[DFT-HSE06] NaBaAs [P-62m]: theoretical band gap = 1.36 eV
[GW (G₀W₀@r²SCAN)] KNaB10C2 [I4mm]: theoretical band gap = 2.24 eV